Calculated properties

Sn3Ge3Si4 (Imm2) | PET-OMat-S (machine-learned potential) | energy of mixing from Ge3Si2 and Sn3Si2 in the Imm2 structure: 22.94 meV/atom